Within r2SCAN+rVV10, the reaction Hf* + 4 Cl* + 2 CH3SH(g) → Hf vacancy + HfCl2(SCH3)2(g) + 2 HCl(g) at a top Hf atom (originally bonded to 4 O and 3 Cl) on chlorinated (-111) facet of m-HfO2 carrying 9.2 Cl per square nanometre (1.31 nm² supercell) (remark: this method missed its lab check on which materials etch; includes the strain of a crowded layer; may include a rearrangement of the surface) is found to have an overall reaction energy per atom removed of 2.87 eV.